r²SCAN+rVV10 gives P42/nmc-phase ZrO₂ whose cation sites are 3.12% Mg and whose O sites are 1.56% vacant, the vacancies compensating the dopant (clamped to the polar phase's (111) plane at +2% biaxial strain, in its own lowest orientation, one quasi-random Zr31MgO63 cell) (remark: the tetragonal cell is distorted, and is tetragonal only on average) an effective coordination number of Mg of 4.6, a mean bond length of Mg of 2.045 Å, an effective coordination number of Zr of 6.4, a mean bond length of Zr of 2.147 Å, an effective coordination number of O of 3.3 and a mean bond length of O of 2.145 Å.

r²SCAN+rVV10 predicts that polar orthorhombic (Pca21) Hf₀.₅Zr₀.₅O₂ with Mg on 3.12% of the cation sites and compensating vacancies on 1.56% of the O sites ((111) film at -3% biaxial strain, one quasi-random Zr16Hf15MgO63 cell) has an effective coordination number of Mg of 5.5, a mean bond length of Mg of 2.067 Å, an effective coordination number of Hf of 6.7, a mean bond length of Hf of 2.106 Å, an effective coordination number of Zr of 6.7 and a mean bond length of Zr of 2.122 Å.